First-principles data

1. α-cristobalite SiO2(101) with 4.9 single silanols per nm², ordered monolayer of the silanetriol C6H3F5O3Si (O-H* + R-Si(OH)3 → O-Si(OH)2R* + H2O, R = pentafluorophenyl), 2.45 molecules per nm², 1 per cell: rev-vdW-DF2 (remark: this kind of calculation missed its lab check; the silanes aren't cross-linked) monolayer thickness (from the uncoated surface's top atom to the molecules', not counting H) 5.2 Å
2. ion-pair production in the gas phase (e + WHF4 → WHF3⁺ + F⁻ + e): r2SCAN-D4//ωB97X-D3(BJ) (remark: not checked against measurements) thermochemical threshold energy at 0 K 10.29 eV
3. clean Co(0001), inhibitor layer of (dimethylamino)trimethylsilane (bound by SiMe3(NMe2) → SiC5H14N* + ½ H2), surface cell area 1.47 nm²: r2SCAN+rVV10 (remark: this method missed its lab check on layers' densities and losses) saturation coverage (until sites run out or further molecules gain over 0.5 eV less than the first) 2.0 molecules per nm²
4. gas-phase dissociative ionization e⁻ + SnCl2(py) → SnCl2⁺ + pyridine + 2 e⁻, py: pyridine: B2GP-PLYP-D3(BJ)//ωB97X-D3(BJ) (remark: not checked against measurements) thermochemical threshold energy at 0 K 11.05 eV
5. amorphous gallium-zinc oxide (5:1 Ga:Zn), O atom (neighbours Ga at 1.86 Å (which has 4 O), Zn at 1.94 Å (4 O), Ga at 2.03 Å (4 O); 2.26 Å from the defect) at an O vacancy holding two H (charge +1; as one H on metal and a hydroxyl; the missing O was bonded to 3 Ga; nearest metals Ga at 1.8 Å, Ga at 1.9 Å, Ga at 2.3 Å, Zn at 2.8 Å and Ga at 3.0 Å): r2SCAN (remark: a learned potential made the glass; this form is never the stable one in HSE06) net s spin on the atom (in its PAW sphere) 0.009 electrons, net p spin on the atom (in its PAW sphere) 0.067 electrons
6. metathesis reaction TaI5 + AlCl3 → TaClI4 + AlCl2I in the gas phase: collision-limit rate theory on PW6B95-D3(BJ)//ωB97X-D3(BJ) (remark: not checked against measurements; no saddle was found, and the real rate may be far lower) log10 of an upper bound on the rate constant in cm³ molecule⁻¹ s⁻¹ (100 °C, high-pressure limit) -9.7, log10 of an upper bound on the rate constant in cm³ molecule⁻¹ s⁻¹ (200 °C, high-pressure limit) -9.7, log10 of an upper bound on the rate constant in cm³ molecule⁻¹ s⁻¹ (300 °C, high-pressure limit) -9.6, log10 of an upper bound on the rate constant in cm³ molecule⁻¹ s⁻¹ (400 °C, high-pressure limit) -9.6
7. single Mo adatom on the Cu(111) surface whose outermost layer is one-quarter Zr: r2SCAN+rVV10 (remark: not checked against measurements; the added element's arrangement is assumed) hopping diffusion barrier in the easiest direction 0.087 eV
8. F on O's site in amorphous In-Ga oxide (In:Ga = 1:2), at an O site originally bonded to Ga at 1.90 Å, Ga at 1.90 Å, Ga at 1.97 Å, In at 2.54 Å: r2SCAN (remark: a learned potential made the glass; not checked against measurements; one site in one model) reaction energy of filling the O vacancy (negative if favourable) (from ½F2, charge 0 when empty and +1 when filled, Fermi level at the conduction band minimum) -4.96 eV, reaction energy of filling the O vacancy (negative if favourable) (from ½F2, charge +2 when empty and +1 when filled, Fermi level at the conduction band minimum) -4.52 eV